First-principles data

PBE run on CuOsO3 (space group R-3c) finished: average volume per atom = 10.6 Å³ per atom
PBE+D4 run on Zn2SSe (space group P3m1), (11-20) surface, 7.8 Å film finished: ionization energy = 6.00 eV
r2SCAN run on t-HfO2, (100)-oriented surface, 10.7-Å-thick slab finished: electron affinity χ = 1.67 eV [measured: HfO2 (phase not stated): electron affinity = 2.7 eV]
HSE06 run on GeSiC2 (space group P3m1), under -1% of biaxial strain in the (0001) plane finished: theoretical widest DOS gap near the Fermi level EF = 2.554 eV, theoretical energy gap between occupied and unoccupied states = 2.554 eV
PBEsol run on BiSrBa (space group Imm2) finished: lattice constant a = 5.131 Å, unit cell dimension b = 5.180 Å, length of lattice vector c = 18.39 Å, density = 5.896 g/cm3, mean NN distance = 3.478 Å, shortest nearest-neighbor distance = 3.438 Å
rSCAN run on GeC (space group P-6m2), two-dimensional (2D) nanosheet, number of layers: 2 (remark: doubtful) finished: electron affinity χ = 2.91 eV
HSE06@PBE run on ZnSiN2 (space group R3m), (11-20)-oriented surface, 4.6-Å-thick slab finished: theoretical band gap = 2.26 eV
RPBE run on Ga3Pt2, thin film exposing the (0001) face, thickness ≈ 10 Å, In substituted for the outermost Ga finished: density of states within about 0.2 eV of the Fermi energy = 0.336 states/eV per atom
rSCAN run on Al2IrLi (space group Fm-3m), neutral vacancy on the Ir sublattice (V_Ir), pure-element reservoirs, 32-atom supercell (remark: doubtful: it includes the strain energy of another functional's geometry) finished: formation energy = 3.27 eV
PET-OMAD-S (machine-learned potential) run on MoW2NbS8 (space group Pmm2), neutral Nb-on-S antisite (Nb_S) (next to 2 Mo and 1 W), pure-element reservoirs, 24-atom supercell (remark: doubtful: it includes the strain energy of another functional's geometry) finished: formation energy = 2.72 eV
HSE06@PBE run on Ga2InP3 (space group P63mc), (10-10)-oriented surface, 6.8-Å-thick slab finished: electron affinity χ = 3.57 eV
PBEsol run on Nb2TiVSe8 (space group C2/m) finished: net spin moment = 0.18 Bohr magnetons per atom